{"compound": "MgZn₁₁Al", "space_group": "No. 12", "method": "r2SCAN", "shortest Zn–Zn bond length [Å]": 2.54, "nearest-neighbour Zn–Al distance [Å]": 2.58, "nearest-neighbour Mg–Zn distance [Å]": 3.07}
{"compound": "SnBSe₃", "space_group": "No. 1", "method": "r2SCAN+rVV10", "nearest-neighbour B–Se distance [Å]": 2.04, "nearest-neighbour Sn–Se distance [Å]": 2.66}
{"compound": "PuAm₄O₁₀", "space_group": "No. 139", "method": "r2SCAN", "nearest-neighbour Pu–O distance [Å]": 2.31, "nearest-neighbour Am–O distance [Å]": 2.33}
{"compound": "Mg₃CrRh₄", "space_group": "No. 123", "method": "r2SCAN", "nearest-neighbour Cr–Rh distance [Å]": 2.60, "nearest-neighbour Mg–Rh distance [Å]": 2.65}
{"compound": "K2Cr2SnS6", "space_group": "C2/m", "method": "r2SCAN", "nearest-neighbour Cr–S distance [Å]": 2.44, "nearest-neighbour Sn–S distance [Å]": 2.56, "nearest-neighbour K–S distance [Å]": 3.14}
{"compound": "αII-VO(PO₄)", "method": "r2SCAN+rVV10", "nearest-neighbour P–O distance [Å]": 1.53, "nearest-neighbour V–O distance [Å]": 1.58}
{"compound": "Cr₂NiIr", "space_group": "No. 25", "method": "r2SCAN", "nearest-neighbour Cr–Ni distance [Å]": 2.58, "nearest-neighbour Cr–Ir distance [Å]": 2.60}
{"compound": "TlAgHg₂S₄", "space_group": "No. 121", "method": "r2SCAN+rVV10", "nearest-neighbour Ag–S distance [Å]": 2.52, "nearest-neighbour Tl–S distance [Å]": 2.55, "nearest-neighbour Hg–S distance [Å]": 2.56}
{"compound": "K₄Li₂TiGe₄O₁₃", "space_group": "No. 104", "method": "r2SCAN", "nearest-neighbour Ti–O distance [Å]": 1.69, "nearest-neighbour Ge–O distance [Å]": 1.71, "nearest-neighbour Li–O distance [Å]": 1.95, "nearest-neighbour K–O distance [Å]": 2.64}
{"compound": "Sr2Ag3AlSn4", "space_group": "P-4m2", "method": "r2SCAN", "nearest-neighbour Ag–Sn distance [Å]": 2.71, "nearest-neighbour Al–Sn distance [Å]": 2.81, "nearest-neighbour Sr–Ag distance [Å]": 3.47}
{"compound": "Co₂S₃", "space_group": "No. 11", "method": "r2SCAN", "nearest-neighbour Co–S distance [Å]": 2.19}
{"compound": "La6AuZn5", "space_group": "Immm", "method": "r2SCAN", "nearest-neighbour La–Zn distance [Å]": 3.16, "nearest-neighbour La–Au distance [Å]": 3.24}
{"compound": "CsAlSi₃O₈", "space_group": "No. 2", "method": "r2SCAN", "nearest-neighbour Si–O distance [Å]": 1.59, "nearest-neighbour Al–O distance [Å]": 1.74, "nearest-neighbour Cs–O distance [Å]": 3.05}
{"compound": "NbRhPt4", "space_group": "C2/m", "method": "r2SCAN", "shortest Pt–Pt bond length [Å]": 2.75, "nearest-neighbour Nb–Rh distance [Å]": 2.77}
{"compound": "V₁₂PdGe₃", "space_group": "No. 47", "method": "r2SCAN", "shortest V–V bond length [Å]": 2.28, "nearest-neighbour V–Ge distance [Å]": 2.63, "nearest-neighbour V–Pd distance [Å]": 2.64}
{"compound": "Sr₆MgIn₅", "space_group": "No. 71", "method": "r2SCAN", "nearest-neighbour Sr–In distance [Å]": 3.47, "nearest-neighbour Sr–Mg distance [Å]": 3.56}
{"compound": "Sr₃Ge₂As₄", "space_group": "No. 15", "method": "r2SCAN+rVV10", "nearest-neighbour Ge–As distance [Å]": 2.39, "nearest-neighbour Sr–As distance [Å]": 3.13}
{"compound": "LaPtCuGa₂", "space_group": "No. 129", "method": "r2SCAN", "nearest-neighbour Cu–Ga distance [Å]": 2.46, "nearest-neighbour Pt–Ga distance [Å]": 2.55, "nearest-neighbour La–Cu distance [Å]": 3.22}
{"compound": "K₅AuO₂Te", "space_group": "No. 123", "method": "r2SCAN+rVV10", "nearest-neighbour Au–O distance [Å]": 2.00, "nearest-neighbour K–O distance [Å]": 2.59, "nearest-neighbour K–Te distance [Å]": 3.59}
{"compound": "Ta₄V₂Si₅", "space_group": "No. 72", "method": "r2SCAN", "nearest-neighbour V–Si distance [Å]": 2.47, "shortest Si–Si bond length [Å]": 2.48, "nearest-neighbour Ta–Si distance [Å]": 2.50}
{"compound": "Zr₂CuGe", "space_group": "No. 11", "method": "r2SCAN", "nearest-neighbour Cu–Ge distance [Å]": 2.44, "nearest-neighbour Zr–Cu distance [Å]": 2.74}
{"compound": "NaPuSeS", "space_group": "R3m", "method": "r2SCAN", "nearest-neighbour Pu–S distance [Å]": 2.82, "nearest-neighbour Pu–Se distance [Å]": 2.93, "nearest-neighbour Na–S distance [Å]": 3.00}
{"compound": "ordered Cs₁.₅Rb₀.₅ReO₄", "space_group": "No. 12", "method": "r2SCAN", "nearest-neighbour Re–O distance [Å]": 1.76, "nearest-neighbour Rb–O distance [Å]": 2.81, "nearest-neighbour Cs–O distance [Å]": 2.87}
{"compound": "TiAu₈Al₂", "space_group": "No. 12", "method": "r2SCAN", "nearest-neighbour Au–Al distance [Å]": 2.52, "nearest-neighbour Ti–Au distance [Å]": 2.72}
{"compound": "Ca₂LaMn₄AmO₁₂", "space_group": "No. 6", "method": "r2SCAN+U", "nearest-neighbour Mn–O distance [Å]": 1.94, "nearest-neighbour Am–O distance [Å]": 2.33, "nearest-neighbour Ca–O distance [Å]": 2.37, "nearest-neighbour La–O distance [Å]": 2.41}
{"compound": "CuMo₃O₁₀·H₂O", "space_group": "No. 62", "method": "r2SCAN", "nearest-neighbour O–H distance [Å]": 0.98, "nearest-neighbour Mo–O distance [Å]": 1.70, "nearest-neighbour Cu–O distance [Å]": 1.91}
{"compound": "Hf2Ru3Ga", "space_group": "P4/mmm", "method": "r2SCAN", "nearest-neighbour Ru–Ga distance [Å]": 2.67, "nearest-neighbour Hf–Ru distance [Å]": 2.75}
{"compound": "Ni₄Rh₅", "space_group": "No. 139", "method": "r2SCAN", "shortest Ni–Ni bond length [Å]": 2.53, "shortest Rh–Rh bond length [Å]": 2.57}
{"compound": "CaMgAsI", "space_group": "R-3m", "method": "r2SCAN+rVV10", "nearest-neighbour Mg–As distance [Å]": 2.65, "nearest-neighbour Ca–As distance [Å]": 3.08, "nearest-neighbour Ca–I distance [Å]": 3.11}
{"compound": "ScTa₂Ru₅B₂", "space_group": "No. 65", "method": "r2SCAN", "nearest-neighbour Ru–B distance [Å]": 2.19, "nearest-neighbour Ta–Ru distance [Å]": 2.64, "nearest-neighbour Sc–B distance [Å]": 2.68, "nearest-neighbour Ta–B distance [Å]": 2.71}
{"compound": "Fe₆Pd₁₂N", "space_group": "No. 166", "method": "r2SCAN", "nearest-neighbour Fe–N distance [Å]": 2.04, "nearest-neighbour Fe–Pd distance [Å]": 2.62}
{"compound": "Ta2V3W6", "space_group": "C2/m", "method": "r2SCAN", "nearest-neighbour V–W distance [Å]": 2.65, "shortest W–W bond length [Å]": 2.66, "nearest-neighbour Ta–V distance [Å]": 2.73}